Simulation summary

The initial uptake of bis(ethylcyclopentadienyl)ruthenium after the inhibitor ethanol (100 Pa; a layer with a one-molecule gap in each cell wherever it stays) on Co(0001) (bare) versus SiOCH, represented by methylated amorphous SiO2 with 2.8 Si–CH3 and 1.4 OH per nm² (gas-phase precursor at a pressure of 10 Pa) was studied in transition-state theory on r2SCAN+rVV10 (no better than guessing on published processes) (remark: this method missed its lab check on sticking probabilities; first steps on ideal surfaces, not a film's selectivity; one patch of a glass that a learned potential made; the slab may have a lower form; this approach missed its lab check on selectivity; uptake on Co(0001) is rough; uptake on SiOCH is rough), where its decadic logarithm of the uptake rate ratio r(Co(0001))/r(SiOCH) at 250 °C equals 5.9 and its decadic logarithm of the uptake rate ratio r(Co(0001))/r(SiOCH) at 350 °C equals 4.1.